{"formula": "GaAl2In2BP6", "sg": "Cm", "xc": "r2SCAN+rVV10", "remark": "doubtful: it includes the strain energy of another functional's geometry", "ΔH_mix relative to GaAl4BP6 (Cm) and GaIn4BP6 (Cm) [meV atom⁻¹]": -7.028}